DFT results

CH3C(C)O adsorbate on Ru(10-15) by rev-vdW-DF2 -> net Bader charge on the adsorbate -0.90 e, work function change on adsorption (one adsorbate per 1.35 nm²) -0.17 eV, highest harmonic wavenumber of the adsorbate 3025 cm-1
H2S adsorbed on the Mo(110)(2×1)-O surface with O in threefold hollows at 1/2 ML, coverage 0.89 per nm², intact by r2SCAN+rVV10 (remark: at best metastable, as a reacted form is lower in r2SCAN+rVV10) -> net Bader charge on the adsorbate 0.12 e, work function change on adsorption -0.59 eV